Computed values

| Compound | Symmetry | System | Theory | Remark | Density of states within about 0.4 eV of the Fermi level [states/eV per atom] |
|---|---|---|---|---|---|
| tetragonal InH2F | No. 123 | fluorine-site oxygen (O_F), on 1 of 8 sublattice sites | PBEsol | - | 0.117 |
| Mg3Ni3As4 | R3m | Al substituting for Mg, 1 in 9 | PBE | - | 0.442 |
| tetragonal PtAu | No. 123 | neutral gold vacancy defect (Vac_Au), 32-site supercell | PBE | doubtful | 0.854 |
| monoclinic W2MoSi6 | No. 12 | neutral tungsten vacancy defect (Vac_W), 27-site supercell | LDA | - | 0.150 |
| LaB6 | Pm-3m | Sr substituting for La, 1 in 4 | PBEsol | - | 0.116 |
| monoclinic Ti4IrNi3Si4 | No. 6 | neutral nickel vacancy defect (Vac_Ni) (site 1 of 3), 24-site supercell | LDA | - | 0.696 |
| hcp Ir | P63/mmc | Pt substituting for Ir, 1 in 36 | r2SCAN | - | 1.130 |
| C15 ZrV2 | - | - | RPBE | doubtful | 1.827 |
| trigonal TiMoN2 | No. 156 | molybdenum-site vanadium (site 2 of 2), on 1 of 8 sublattice sites | LDA | - | 0.515 |
| ThCr2Si2-type LaPd2As2 | - | neutral palladium-on-lanthanum antisite (Pd_La), 25-site supercell | PBEsol | - | 0.423 |
| HfZrN2 | P-3m1 | neutral N vacancy (next to 3 Hf and 3 Zr), 32-atom cell | PBE | - | 0.290 |
| hexagonal ReB2 | No. 194 | boron-site carbon (C_B), on 1 of 16 sublattice sites | PBEsol | - | 0.185 |
| cubic Pt3In7 | No. 229 | - | PBEsol | doubtful | 0.240 |
| B20 PtAl | P213 | neutral Al-on-Pt antisite, 32-atom cell | SCAN | - | 0.171 |
| orthorhombic TaWCN | No. 25 | neutral tantalum vacancy defect (Vac_Ta), 32-site supercell | PBE | - | 0.211 |
| orthorhombic TaNb3As2P2 | No. 25 | phosphorus-site sulfur (S_P) (next to 6 Nb), 12.5% S doping | PBEsol | - | 0.263 |